Calculated properties

r²SCAN gives Cd4As3P5 (space group P2, No. 3) a ΔEf of -0.1 eV per atom. r²SCAN predicts that AuPt (space group P63/mmc, No. 194) has a ΔEf of 0.0 eV per atom. RPA@PBEsol gives IrRh2Sb (space group I4/mmm, No. 139) (remark: doubtful: it includes the strain energy of another functional's geometry) a ΔEf of -0.1 eV per atom. RPA@r2SCAN predicts that PdV3N (space group Pm-3m, No. 221) has a ΔEf of -0.7 eV per atom. GGA-PBEsol gives RhPtYLa (space group Amm2, No. 38) a ΔEf of -0.9 eV per atom. r²SCAN gives Ba2Sb (space group Fm-3m) a ΔEf of -1.1 eV per atom. GGA-PBEsol gives Cu3PS4 (space group P-43m) a ΔEf of -0.3 eV per atom. HSE gives AuHgBa2As2 (space group P-6m2, No. 187) a ΔEf of -0.9 eV per atom.